| formula | space group | system | theory | remark | average electron effective mass [m₀] |
|---|---|---|---|---|---|
| ZrHfPbBaO6 | Cm | - | r²SCAN | - | 0.46 |
| WPbCa2O6 | C2/m | - | OFR2 | - | 0.47 |
| CaPb2Br2Cl4 | Cm | - | r2SCAN+rVV10 | - | 0.62 |
| TlBaO6I | P312 | - | HISS+SOC | - | 0.47 |
| ZnRbSb | P63/mmc | - | r²SCAN | - | 0.08 |
| PbK2Cl6 | P-3m1 | - | GGA-PBEsol | - | 0.46 |
| InScN2 | R-3m | - | BLYP | - | 0.22 |
| NbTa5Zr2O12 | P1 | - | r²SCAN | doubtful | 2.40 |
| Pb5SSeTe3 | R3m | - | r²SCAN | - | 0.39 |
| ZnMgBa6O8 | R32 | - | LDA | - | 0.56 |
| MoLa6O12 | R-3 | - | r2SCAN+D3(BJ) | doubtful | 5.52 |
| ScSeF | P63/mmc | - | r²SCAN | - | 0.41 |
| CaSrCl4 | P4/mmm | (1,1) superlattice | r²SCAN | doubtful | 0.72 |
| Ga4Si3GeTe4 | Cm | - | r2SCAN+rVV10 | doubtful | 0.24 |
| TlCdFCl2 | P21/m | - | LDA | - | 0.59 |
| Li2TeI6 | P-31m | - | rVV10 | doubtful | 0.49 |
| RbK4AuAs2 | R-3m | - | vdW-DF-cx | - | 0.21 |
| Ag2BaSiSe2S2 | Fmm2 | - | r²SCAN | - | 0.21 |
| Rb2ZrClBr5 | I4mm | - | r²SCAN | doubtful | 1.64 |
| CaAs2S4 | R-3m | - | HSE06+D3(BJ) | - | 0.28 |
| Al2CdBa2O6 | C2/m | - | BEEF-vdW | - | 0.36 |
| Pb3ZnSTeSe2 | Amm2 | - | r²SCAN | - | 0.31 |
| In3AlO4Cl4 | Fmm2 | - | rVV10 | - | 0.32 |
| CsLiI2 | Immm | - | vdW-DF | - | 0.34 |